Task: estimate the PBEsol result for 2H-SiC (P6_3mc, hexagonal) (wurtzite starting geometry).
Answer: formation enthalpy -0.3 eV atom⁻¹
Experimentally, SiC (phase not stated) has a formation enthalpy of -15 kcal/mol, or -0.325 eV/atom (298 K).

Q: What does PBEsol give for monoclinic GaBiAl2O6 (gallium bismuth aluminum oxide) (Pm, monoclinic)?
A: The formation enthalpy is -2.2 eV atom⁻¹.

Q: What does PBE give for monoclinic ZrGe3O8 (P2/c, monoclinic) (ordered P2/c structure with 25% unlike-atom pairs) (remark: doubtful: it includes the strain energy of another functional's geometry)?
A: The formation enthalpy is -2.0 eV atom⁻¹.

Q: What does PET-OMat-S (machine-learned potential) give for orthorhombic LaPdFeGe2 (lanthanum palladium iron germanide) (F222, orthorhombic)?
A: The formation enthalpy is -0.6 eV atom⁻¹.

Q: What does PBE give for In5P4As (R3m)?
A: The formation enthalpy is -0.2 eV atom⁻¹.

Q: What does PBE give for trigonal PbSiC2 (P3m1, trigonal) (ordered P3m1 structure with 38% unlike-atom pairs)?
A: The formation enthalpy is 0.8 eV atom⁻¹.

Task: estimate the MACE-MPA-0 (machine-learned potential) result for orthorhombic BaSrZr2O6 (barium strontium zirconium oxide) (Imm2, orthorhombic).
Answer: formation enthalpy -3.4 eV atom⁻¹

Task: estimate the LDA result for trigonal ScGe2SbTe5 (P3m1, trigonal) (remark: doubtful: it includes the strain energy of another functional's geometry).
Answer: formation enthalpy -0.4 eV atom⁻¹

Q: What does optB88-vdW give for monoclinic intermetallic Ru2PtNi (P2/m, monoclinic)?
A: The formation enthalpy is 0.1 eV atom⁻¹.

Task: estimate the PBE result for hexagonal intermetallic SrMg2 (P6_3/mmc, hexagonal) (remark: doubtful: it includes the strain energy of another functional's geometry).
Answer: formation enthalpy -0.1 eV atom⁻¹
Experiment gives it a formation enthalpy of -21.3 kJ/mol (MgZn2 type (C14), 298 K).

Task: estimate the r2SCAN result for tetragonal Al2O2Te (I4/mmm, tetragonal).
Answer: formation enthalpy -1.9 eV atom⁻¹

Q: What does PBEsol give for trigonal Sn2ZnTe3 (tin zinc telluride) (P-3m1, trigonal)?
A: The formation enthalpy is -0.2 eV atom⁻¹.